Computed values

formula; space group; case; method; mean atomic volume [Å^3/atom]
tetragonal La₂CdS₄; #122; -; PBE; 23.9
TaWCN; Pmm2; +2% biaxial strain in the (001) plane; PBEsol; 10.8
ZnSnO2; I4mm; -; LDA; 15.4
LaLuO3; P3m1; +0.8% biaxial strain in the (0001) plane; PBEsol; 14.2